DFT results

low-density a-InGaZnO4 model with ρ = 4.75 g·cm⁻³, O atom (bonded to 3 In at 2.08 to 2.17 Å), defect-free, quenched sample 5 | r²SCAN with semicore states (remark: such values missed their lab check; a learned potential made the glass) | ¹⁷O C_Q 3.54 MHz